Computed values

ε-Ti2N (space group P42/mnm) by PBEsol (remark: without LO-TO splitting) => highest phonon wavenumber at q = 0 (without LO–TO splitting) 658 cm^-1
tetragonal AuMnSb (space group P4/nmm) by r2SCAN (remark: not the ground state; doubtful; without LO-TO splitting) => highest phonon wavenumber at q = 0 (without LO–TO splitting) 168 cm^-1
In2SnS (space group R-3m) by LDA (remark: without LO-TO splitting) => highest phonon wavenumber at q = 0 (without LO–TO splitting) 145 cm^-1
orthorhombic Ag2HgS2Se2Sn (space group Fmm2), biaxial ε_∥ = +2.4%, (001) plane by PBEsol (remark: without LO-TO splitting) => highest phonon wavenumber at q = 0 (without LO–TO splitting) 296 cm^-1
tetragonal CaFH2Rb (space group P4/mmm), +0.8% [100] uniaxial strain by r2SCAN (remark: without LO-TO splitting) => highest phonon wavenumber at q = 0 (without LO–TO splitting) 1151 cm^-1
β-GeO8P2Sr, -0.5% [010] uniaxial strain by r2SCAN (remark: without LO-TO splitting) => highest phonon wavenumber at q = 0 (without LO–TO splitting) 1210 cm^-1
Ti2V (space group Cmcm) by PBEsol (remark: without LO-TO splitting) => highest phonon wavenumber at q = 0 (without LO–TO splitting) 266 cm^-1
tetragonal CdS4Sc2 (space group P-42m) by PET-OMat-S (machine-learned potential) (remark: without LO-TO splitting) => highest phonon wavenumber at q = 0 (without LO–TO splitting) 333 cm^-1
orthorhombic Ni5Ti (space group Cmmm), -3% [001] uniaxial strain by HSE06 (remark: without LO-TO splitting) => highest phonon wavenumber at q = 0 (without LO–TO splitting) 284 cm^-1
TiAg3 (space group P63/mmc), -1% biaxial strain in the (0001) plane by EAM (force field) (remark: without LO-TO splitting) => highest phonon wavenumber at q = 0 (without LO–TO splitting) 231 cm^-1
tetragonal Bi2S2Te (space group I4/mmm) by SevenNet-0 (machine-learned potential) (remark: without LO-TO splitting) => highest phonon wavenumber at q = 0 (without LO–TO splitting) 289 cm^-1
ZnNi2Ga (space group P4/mmm) by r2SCAN (remark: without LO-TO splitting) => highest phonon wavenumber at q = 0 (without LO–TO splitting) 264 cm^-1
monoclinic CsF4KO2W (space group Cm), biaxial ε_∥ = -1.5%, (001) plane by r2SCAN (remark: without LO-TO splitting) => highest phonon wavenumber at q = 0 (without LO–TO splitting) 880 cm^-1
trigonal Cd3MgSTe3 (space group P3m1) by PET-MAD-S 1.6+D3(BJ) (machine-learned potential) (remark: without LO-TO splitting) => highest phonon wavenumber at q = 0 (without LO–TO splitting) 293 cm^-1
HfTiZn2 (space group P4mm) by r2SCAN (remark: without LO-TO splitting) => highest phonon wavenumber at q = 0 (without LO–TO splitting) 244 cm^-1
monoclinic AlPd2 (space group C2/m) by HSE06 (remark: without LO-TO splitting) => highest phonon wavenumber at q = 0 (without LO–TO splitting) 383 cm^-1
tetragonal H2SeSr2 (space group I4/mmm), strained +4.5% in shear between [110] and [001] by LDA (remark: without LO-TO splitting) => highest phonon wavenumber at q = 0 (without LO–TO splitting) 953 cm^-1
Ti6RhTe2 (space group P-62m) by PET-OMat-S (machine-learned potential) (remark: without LO-TO splitting) => highest phonon wavenumber at q = 0 (without LO–TO splitting) 281 cm^-1
tetragonal BrCl4IRb2Se (space group I4mm), strained +1.5% in shear between [100] and [001] by r2SCAN (remark: without LO-TO splitting) => highest phonon wavenumber at q = 0 (without LO–TO splitting) 265 cm^-1
α-CF4 (space group C2/c) by PET-OMAD-S+D3(BJ) (machine-learned potential) (remark: without LO-TO splitting) => highest phonon wavenumber at q = 0 (without LO–TO splitting) 1247 cm^-1
BaBi2O4 (space group Cmcm) by HSE06 (remark: without LO-TO splitting) => highest phonon wavenumber at q = 0 (without LO–TO splitting) 524 cm^-1
tetragonal Cs2H4Mg (space group I4/mmm), under uniaxial strain of +1.6% in the [100] direction, other dimensions fixed by SevenNet-l3i5+D3(BJ) (machine-learned potential) (remark: without LO-TO splitting) => highest phonon wavenumber at q = 0 (without LO–TO splitting) 1029 cm^-1
tetragonal CdLaZnZr (space group I4/mmm) by r2SCAN (remark: without LO-TO splitting) => highest phonon wavenumber at q = 0 (without LO–TO splitting) 185 cm^-1
Pb3Cd2SeTe4 (space group R-3m) by MACE-MPA-0 (machine-learned potential) (remark: without LO-TO splitting) => highest phonon wavenumber at q = 0 (without LO–TO splitting) 130 cm^-1
tetragonal K2Li2SeTe (space group P4mm), under uniaxial strain of +2.4% in the [110] direction, other dimensions fixed by HSE06 (remark: without LO-TO splitting) => highest phonon wavenumber at q = 0 (without LO–TO splitting) 342 cm^-1
tetragonal AgMoZr2 (space group P4/mmm) by PBEsol (remark: without LO-TO splitting) => highest phonon wavenumber at q = 0 (without LO–TO splitting) 218 cm^-1
orthorhombic Al3As5GaSc (space group Imm2) by r2SCAN (remark: without LO-TO splitting) => highest phonon wavenumber at q = 0 (without LO–TO splitting) 386 cm^-1
Sr2CaPbTe4 (space group P2/m), +1% uniaxial strain along [001] by HSE06 (remark: without LO-TO splitting) => highest phonon wavenumber at q = 0 (without LO–TO splitting) 174 cm^-1
ScInN2 (space group R-3m) by PBEsol (remark: without LO-TO splitting) => highest phonon wavenumber at q = 0 (without LO–TO splitting) 609 cm^-1
orthorhombic Ag2MoRu4W (space group Amm2) by PET-OMAD-S (machine-learned potential) (remark: without LO-TO splitting) => highest phonon wavenumber at q = 0 (without LO–TO splitting) 239 cm^-1
CdHgSeTe (space group Pm), -1.6% uniaxial strain along [001] by MACE-MPA-0 (machine-learned potential) (remark: without LO-TO splitting) => highest phonon wavenumber at q = 0 (without LO–TO splitting) 161 cm^-1
trigonal Cd5HgSe4Te2 (space group P3m1), +4.5% [11-20] uniaxial strain by r2SCAN (remark: without LO-TO splitting) => highest phonon wavenumber at q = 0 (without LO–TO splitting) 190 cm^-1